First-principles data

[r²SCAN on r²SCAN+rVV10 geometries] Mo(110), with half a layer of O in threefold hollows (2×1), surface Mo atom (bonded to 2 H, O and 10 Mo, and to B of the adsorbate; 1.1 Å below the adsorbate-free surface's top heavy atom) beside reacted B2H6 (split into B2H5 (on Mo and O) and H (on Mo)), coverage 0.89 per nm² (remark: other products may be lower): ground-state q_Bader(Mo) = 0.46 e, Bader charge of Mo with the core hole (hole charge included) = 0.00 e